{"formula": "reduced-density amorphous InGaZnO₄ (ρ = 4.75 g cm⁻³)", "case": "Ga atom (bonded to 4 O at 1.84 to 1.90 Å), pristine structure from quench run 2", "xc": "r²SCAN with semicore states", "remark": "such values missed their lab check; a learned potential made the glass", "quadrupole coupling C_Q of ⁷¹Ga [MHz]": 16.5}